DFT results

formula, symmetry, case, theory, remark, ε_⊥ (normal to the (110) plane) [%]
MgCu6Zn, No. 123, -1.6% biaxial strain in the (110) plane, r²SCAN, -, 1.270
rutile titanium(IV) oxide, -, -1.2% biaxial strain in the (110) plane, GGA-PBE, -, 0.428
Ba2ZrTiO6, P4/mmm, +1.5% biaxial strain in the (110) plane, GGA-PBE, -, -0.898
BaSr2Nb3O9, No. 123, +1.6% biaxial strain in the (110) plane, r²SCAN, -, -1.315
WMoO6, No. 103, -1% biaxial strain in the (110) plane, GGA-PBEsol, -, -0.439
MoGeSi, I4mm, +1.2% biaxial strain in the (110) plane, GGA-PBEsol, -, -0.425
TaVTe8, P422, +1.2% biaxial strain in the (110) plane, GGA-PBE, -, -0.522
Sr3ZrHf2O9, No. 123, -0.75% biaxial strain in the (110) plane, r²SCAN, -, 0.527
KInTe2, I4/mcm, +1.5% biaxial strain in the (110) plane, GGA-PBE, -, -0.805
Pb2ZrTiO6 (lead zirconate titanate 50/50), No. 99, +1.2% biaxial strain in the (110) plane, GGA-PBEsol, -, -0.844
Y2ScInN4, No. 139, -2% biaxial strain in the (110) plane, GGA-PBE, -, 1.165
TaNbC2, No. 123, +2% biaxial strain in the (110) plane, GGA-PBEsol, -, -0.751
Ruddlesden-Popper distrontium stannate, No. 139, -1.6% biaxial strain in the (110) plane, r²SCAN, -, 1.282
BaMnPAs, No. 139, +1.6% biaxial strain in the (110) plane, GGA-PBEsol, -, -0.760
Na2MnCoAs2, P-4m2, -1.6% biaxial strain in the (110) plane, GGA-PBEsol, doubtful, 0.638
Mo5RuAl2, No. 115, -0.8% biaxial strain in the (110) plane, GGA-PBEsol, -, 0.648